1. Os4GeSi3 (P21), (100) facet: RPBE Ead of C using RPBE 2.62 eV
2. CoGa3 (Cmmm), (010) facet: RPBE Ead of C using RPBE 3.65 eV, energy of adsorption of CH3 (GGA-RPBE) 0.42 eV, E_ads(C) − E_ads(CH3) (RPBE) 3.23 eV